Sc3RhAl3Sn2, (10-10) film, about 12 Å thick (on the ordered crystal's own axes), with Lu for the outermost Sc by DFT (r2SCAN) → N(E) within ~0.2 eV of EF 0.477 states/eV per atom